| Compound | Symmetry | Method | Result |
|---|---|---|---|
| tetragonal Li2LaGaS4 | I-42m | HSE06 | highest Γ-point phonon frequency without LO–TO splitting (HSE06) 398 1/cm; integrated molar absorption coefficient of the strongest IR line at the HSE06 level 982 km/mol per formula unit; summed intensity of all IR-active modes per unit volume with the HSE06 hybrid functional 22.83 km/mol per Å³; relative contribution of the most intense peak to the total infrared intensity at the HSE06 level 27 % |
| rhombohedral NaSiN | R3m | HSE06+D3 | highest Γ-point phonon frequency without LO–TO splitting (HSE06) 743 1/cm; relative contribution of the most intense peak to the total infrared intensity at the HSE06 level 79 %; integrated molar absorption coefficient of the strongest IR line at the HSE06 level 1758 km/mol per formula unit; summed intensity of all IR-active modes per unit volume with the HSE06 hybrid functional 61.60 km/mol per Å³; position of the strongest IR peak (HSE06) 632 1/cm |